Computed values

## Al1 Mo1 [I4$_{1}$/amd]
r2SCAN meta-GGA results
volume: 14.9 Å^3/atom